compound	system	theory	remark	result
4H-SiC	complex of interstitial C and a N interstitial, 4H structure, charge state +1, at the silicon site coordinated by 4 C at 1.89 to 1.90 Å and the carbon site coordinated by 4 Si at 1.88 to 1.90 Å	DFT (r2SCAN)	such values missed their lab check	initial-state C 1s binding-energy shift from the perfect crystal (one atom 0.8 Å from the defect's centre) 1.65 eV; initial-state C 1s binding-energy shift from the perfect crystal (one atom 1.1 Å from the defect's centre) 0.59 eV; initial-state C 1s binding-energy shift from the perfect crystal (one atom 2.6 Å from the defect's centre) 0.35 eV; initial-state C 1s binding-energy shift from the perfect crystal (mean over 2 atoms 2.7 Å from the defect's centre) 0.32 eV; initial-state C 1s binding-energy shift from the perfect crystal (mean over 2 atoms 3.1 Å from the defect's centre) 0.69 eV; initial-state C 1s binding-energy shift from the perfect crystal (one atom 3.2 Å from the defect's centre) 0.17 eV
diamond (C)	complex of substitutional B and substitutional O, charge state +1	DFT (r2SCAN)	such values missed their lab check	initial-state C 1s binding-energy shift from the perfect crystal (mean over 3 atoms 2.0 Å from the defect's centre) -0.49 eV; initial-state C 1s binding-energy shift from the perfect crystal (mean over 3 atoms 2.1 Å from the defect's centre) 3.03 eV; initial-state C 1s binding-energy shift from the perfect crystal (mean over 3 atoms 2.6 Å from the defect's centre) 1.11 eV; initial-state C 1s binding-energy shift from the perfect crystal (mean over 3 atoms 3.2 Å from the defect's centre, the lower in value of 2 sorts there) 0.40 eV; initial-state C 1s binding-energy shift from the perfect crystal (mean over 3 atoms 3.2 Å from the defect's centre, the higher in value of 2 sorts there) 1.19 eV